Calculated properties

1. In$_{4}$NAs$_{2}$Bi (I$\bar{4}$, tetragonal): HSE06 hybrid DFT (remark: without LO-TO splitting) highest zone-center phonon 459 cm-1
2. Al$_{2}$NiCo (P4/mmm, tetragonal): HSE06 hybrid DFT (remark: without LO-TO splitting) highest zone-center phonon 398 cm-1
3. SnInAg$_{10}$ (C2/m, monoclinic): DFT (PBEsol) (remark: without LO-TO splitting) highest zone-center phonon 169 cm-1
4. KMg4P3 (P4/mmm): r2SCAN meta-GGA (remark: without LO-TO splitting) highest zone-center phonon 369 cm-1